First-principles data

CoNi$_3$ (11$\bar{2}$0) surface in R$\bar{3}$m, rhombohedral, 3.7 Å thick layer; PBEsol+SOC; WF: 4.6 eV
MgRh2Zn3 in P21/m, (010) surface, 4.0 Å film; r2SCAN; WF: 3.7 eV
Co$_3$Fe$_4$ (0001) surface in R$\bar{3}$m, rhombohedral, 11.3 Å thick layer; PBEsol; WF: 4.1 eV
RuPt2 in I4/mmm, (001) surface, 17.5 Å film; r2SCAN; WF: 5.5 eV
Al$_3$IrNb$_2$ (10$\bar{1}$0) surface in P6$_3$/mmc, hexagonal, 4.5 Å thick layer; HSE06; WF: 3.7 eV
Co$_4$Cu (100) surface in I4/m, tetragonal, 8.2 Å thick layer; PBEsol; WF: 4.5 eV
Al$_5$CoRu$_4$ (110) surface in P4/mmm, tetragonal, 4.2 Å thick layer; r2SCAN+rVV10; WF: 4.8 eV
MgRhZn, thin (001)-oriented layer, thickness: approx. 14 Å, indexing: ordered cell; PBEsol; WF: 3.8 eV